| crystal | system | functional | remark | result |
|---|---|---|---|---|
| Rh(c-C(CH2)CHCHCHCH)* → Rh* + c-C(CH2)CHCHCHCH* on Rh(111) | - | harmonic transition-state theory on RPBE//rev-vdW-DF2 | an adsorbate's ring lies on the surface, and has nearly left its metal; the saddle has no imaginary mode on a rigid slab | log10 of the forward rate constant in s⁻¹ (200 °C) 8.0; log10 of the forward rate constant in s⁻¹ (300 °C) 8.9; log10 of the forward rate constant in s⁻¹ (400 °C) 9.5 |
| the reaction N2H4* → NH2NH* + H* on Ir(111) precovered with 2.9 PF3 per nm² | 1.03 nm² cell | harmonic transition-state theory on optB88-vdW//rev-vdW-DF2 | the same calculation in rev-vdW-DF2 missed its lab check on clean surfaces' barriers | log10 of the forward rate constant in s⁻¹ (200 °C) 5.8; log10 of the forward rate constant in s⁻¹ (300 °C) 7.0; log10 of the forward rate constant in s⁻¹ (400 °C) 7.8; log10 of the backward rate constant in s⁻¹ (300 °C, per site at unit coverages) 4.8 |
| NH3* → NH2* + H* on EtCp-precovered Ru(10-15) (1.8 EtCp/nm²) | 1.69 nm² of surface per periodic cell | harmonic transition-state theory on optB88-vdW//rev-vdW-DF2 | the same calculation in rev-vdW-DF2 missed its lab check on clean surfaces' barriers | log10 of the forward rate constant in s⁻¹ (200 °C) 4.4; log10 of the forward rate constant in s⁻¹ (300 °C) 5.9; log10 of the forward rate constant in s⁻¹ (400 °C) 6.9; log10 of the backward rate constant in s⁻¹ (300 °C, per site at unit coverages) -0.8 |